DFT results

compound & case & method & remark & result \\
\hline
(0001) surface of β-Si$_3$N$_4$ with NH$_2$ and NH coverages of 6.0 and 6.0 nm⁻² & surface N atom (bonded to 2 H and Si, and to Hf of the adsorbate; donating 2 H bonds to N; level with the adsorbate-free surface's top heavy atom) beside intact adsorbed HfBr4, adsorbate coverage of 0.67 per nm² & PBEsol ΔSCF on r2SCAN+rVV10 geometries & its lab check passed, but had no case like this & N 1s XPS peak position on a binding-energy scale zeroed at the adsorbate-free surface's vacuum level and calibrated with one measured line 402.74 eV; nitrogen 1s core-electron binding energy shift (ΔCEBE) from the same level in the substrate 2.19 eV \\
Ru(0001) slab with an ordered (2×2) overlayer of O adatoms in threefold hcp positions (¼ monolayer) & N atom (in C2H6N; bonded to 2 C, and to 2 Ru of the surface) of the adsorbed product of the step SiMe3(NMe2) → SiMe3* + NMe2*, adsorbate coverage of 0.99 per nm² & RPBE ΔSCF on r2SCAN+rVV10 geometries & its lab check passed, but had no case like this; the product may have lower forms & E$_B$(N 1s) (E$_F$ = 0, calibrated to one experimental line) 398.47 eV \\
(0001) surface of α-quartz (SiO$_2$) with 9.7 geminal silanol groups per nm² & N atom (in C11H25HfN3; bonded to H, 2 C and Hf; donating an H bond to O; N-C 1.47 to 1.48 Å, N-Hf 2.39 Å) of reacted HfCp(NMe2)3 (turned into C11H25HfN3 (with H2 from the slab, on O)), adsorbate coverage of 0.70 per nm² & PBEsol ΔSCF on r2SCAN+rVV10 geometries & its lab check passed, but had no case like this; other products may be lower & N 1s XPS peak position on a binding-energy scale zeroed at the adsorbate-free surface's vacuum level and calibrated with one measured line 406.14 eV \\
hydroxylated monoclinic HfO$_2$($\bar{1}$11) surface (2.3 terminal OH/nm², 2.3 bridging OH/nm²) & N atom (in C6H6N; bonded to H and C, and to Hf of the surface; accepting an H bond from O) of the adsorbed product of the step OH* + aniline → NHPh* + H2O, adsorbate coverage of 0.76 per nm² & PBEsol ΔSCF on r2SCAN+rVV10 geometries & its lab check passed, but had no case like this; the product may have lower forms & N 1s XPS peak position on a binding-energy scale zeroed at the adsorbate-free surface's vacuum level and calibrated with one measured line 402.60 eV \\